Calculated properties

Task: estimate the r2SCAN result for NiRu in P4/mmm.
Answer: N(E) within ~0.2 eV of E_F 1.187 states/eV per atom and Fermi velocity averaged over the Fermi surface 4.258 10⁵ m/s

Q: What does PBEsol give for the (001) surface of scheelite-type PbWO4 in I41/a (12.3 Å film) (remark: doubtful: it includes the strain energy of another functional's geometry)?
A: The E_surf is 0.36 J m-2.

Q: What does PBEsol give for the Se_i^× defect in marcasite-type CuSe2 (24-atom cell)?
A: The N(E) within ~0.4 eV of E_F is 0.447 states/eV per atom.

Q: What does r2SCAN give for a (111)-cut slab of Au (about 7 Å thick, with Ag for the outermost Au)?
A: The N(E) within ~0.2 eV of E_F is 0.297 states/eV per atom.

Task: estimate the PBEsol result for the S_P defect in hexagonal WP in P-6m2, #187 (25% S).
Answer: lattice constant a 3.214 Å, c-axis lattice parameter 3.192 Å, mean distance between the dopant and its 6 nearest neighbours 2.448 Å and per-atom volume change ΔV/V_0 -0.196 %

Task: estimate the RPBE result for the tetragonal Zr2CN (110) surface in P4/mmm, #123 (4.7 Å film).
Answer: N(E) within ~0.2 eV of E_F 0.314 states/eV per atom

Q: What does PBEsol give for merenskyite (PdTe2) (remark: doubtful)?
A: The formation energy per atom is -0.37 eV atom⁻¹.
Experiment gives it a formation enthalpy of -75.75 kJ/mol (298.15 K, solution calorimetry).

Task: estimate the PET-OMat-S (machine-learned potential) result for monoclinic Nb5TaC2N4 in Cm, #8.
Answer: formation energy per atom -0.81 eV atom⁻¹

Q: What does HSE06@PBE give for the zinc blende GaP (110) surface in F-43m, #216 (3.8 Å film)?
A: The electron affinity is 3.47 eV.
Experiment gives it an electron affinity of 3.45 eV (single crystal, (110) face, cleaved surface, approximate preliminary value, photoemission).

Q: What does PBE give for the rock salt CaS (001) surface in Fm-3m, #225 (14.1 Å film) (remark: doubtful: it includes the strain energy of another functional's geometry)?
A: The E_surf is 0.41 J m-2.

Q: What does PBE give for the V_Au^× defect in cubic BiAu2 in Fd-3m, #227 (24-atom cell)?
A: The average outward displacement of the defect's nearest neighbors is -0.109 Å and the largest atomic shift in the host crystal is 0.118 Å.

Task: estimate the PW91 result for the tetragonal SnNi2Sc2 (100) surface in P4/mbm, #127 (10.7 Å film).
Answer: calculated electronic band gap 0.00 eV

Task: estimate the PBEsol result for SnSi5Ge6 in Pm.
Answer: volume per atom 22.3 Å3/atom

Task: estimate the PBE result for rhombohedral GaScMgO4 in R3m, #160.
Answer: lattice constant a 3.333 Å and c-axis lattice parameter 25.33 Å

Q: What does SCAN give for a neutral Ge vacancy (site 1 of 2) in hexagonal FeGe in P6/mmm (36-atom cell)?
A: The N(E) within ~0.4 eV of E_F is 0.604 states/eV per atom, the spin polarization around the Fermi energy is -10.92 %, the total magnetic moment per cell is 36.88 Bohr magnetons and the maximum spin magnetic moment on a single atom is 2.255 Bohr magnetons.

Q: What does rev-vdW-DF2 give for monoclinic AgLiF4 in P21/c, #14 (remark: doubtful: it includes the strain energy of another functional's geometry)?
A: The formation energy per atom is -1.67 eV atom⁻¹.

Task: estimate the PBE result for the Ge_Si defect (10-fold site) in rhombohedral NiCoSi4 in R-3m, #166 (1 in 16).
Answer: energy of substitution 0.72 eV

Q: What does PBE give for the S_N defect (next to 6 Zr) in trigonal NbZr2N3 in P-3m1, #164 (1 in 12)?
A: The N(E) within ~0.4 eV of E_F is 0.372 states/eV per atom.

Task: estimate the rigid-ion Morse (force field) result for the theta-Al2O3 (001) surface (16.5 Å film).
Answer: E_surf 2.47 J m-2
When Al2O3 (phase not stated) is measured, the mean surface energy is 0.905 J/m² (face).

Q: What does PBE+D3 give for β-quartz GeO2 (remark: doubtful: it includes the strain energy of another functional's geometry)?
A: The formation energy per atom is -1.56 eV atom⁻¹.
In experiments on GeO2 (amorphous), the formation enthalpy is -128.3 kcal/mol (298 K, glass).

Q: What does PET-MAD-S 1.6+D3(BJ) (machine-learned potential) give for monoclinic Bi4SSe3Te2 in C2/m, #12?
A: The bulk modulus B is 34 GPa.

Q: What does HSE06@PBE give for the t-HfO2 (100) surface (9.0 Å film)?
A: The calculated direct gap E_g,dir is 4.891 eV.
When bulk HfO2 (phase not stated) is measured, the smallest direct gap is 5.9 eV.

Q: What does PBE give for a (001) film of RuPt4 (about 14 Å thick ({110} on the underlying cubic axes), with Au for the outermost Pt)?
A: The workfunction is 4.57 eV.

Q: What does PBE give for monoclinic Be3MgO4 in Cm, #8?
A: The lattice constant a is 10.43 Å, the b lattice parameter is 2.855 Å and the c-axis lattice parameter is 5.007 Å.